{"formula": "CuAg2Co", "sg": "Pmm2", "case": "external pressure of 9 GPa", "xc": "WC", "electronic density of states near the Fermi level (within about 0.2 eV) [states/eV per atom]": 0.889, "near-E_F spin polarization [%]": -64.83, "maximum local spin moment [μ_B]": 1.575}